Calculated properties

When trigonal IrBaSiO6 in P312 ([0001], [11-20] shear strain component = +4.5%) is calculated with DFT (r2SCAN), the average distance from each atom to its closest neighbor is 1.902 Å, the minimum first-shell distance around Ba is 2.627 Å and the first-shell Ba bond distance (max.) is 2.756 Å.
When Nb2WMo4 in Fmm2 (+3.6% uniaxial strain along [010], other dimensions held) is calculated with DFT (r2SCAN), the average distance from each atom to its closest neighbor is 2.745 Å, the minimum first-shell distance around W is 2.717 Å and the first-shell W bond distance (max.) is 3.297 Å.